Simulation summary

Task: estimate the DFT (PBE) result for trigonal GaY2N3 (space group P3m1).
Answer: calculated lowest direct bandgap 0.934 eV

Q: What does hybrid DFT (HSE06) give for an atomically thin sheet of CdZnBr4 (in the CdZnCl4 lattice)?
A: The calculated lowest direct bandgap is 4.729 eV.